DFT results

| Crystal | Symmetry | Theory | Atomic volume [Å³/atom] |
|---|---|---|---|
| NpCsSeF2 | Cmcm, No. 63 | r2SCAN+rVV10 | 25.7 |
| C14 HfFe2 | P63/mmc | DFT (r2SCAN) | 14.5 |
| Zn2Cu3Y | P6/mmm, No. 191 | DFT (r2SCAN) | 15.3 |
| UHgCsBr6 | P-31c, No. 163 | r2SCAN+U | 43.9 |
| ScCu2Zn10 | Fmmm | DFT (r2SCAN) | 14.2 |
| YCeLa2N4 | P2/m, No. 10 | DFT (r2SCAN) | 16.8 |
| PaLaCs2S4 | P2/m, No. 10 | r2SCAN+rVV10 | 30.8 |
| AuCu2Rb2Br6 | C2/m, No. 12 | r2SCAN+rVV10 | 30.0 |
| Co4GeN | C2/c, No. 15 | DFT (r2SCAN) | 10.5 |
| RbCoPuCl6 | P312 | r2SCAN+U | 32.2 |
| AlNb4Ta | C2/m, No. 12 | DFT (r2SCAN) | 17.8 |
| C9H14Br2N4 | P21/m, No. 11 | r2SCAN+rVV10 | 10.2 |
| Sn4InCa5 | P4/mmm, No. 123 | DFT (r2SCAN) | 27.7 |
| Fe3Co4Ge2 | P-3m1 | DFT (r2SCAN) | 11.6 |
| TiCr2P3 | Pm | DFT (r2SCAN) | 14.9 |
| AuIr2Ba8 | C2/m, No. 12 | DFT (r2SCAN) | 48.2 |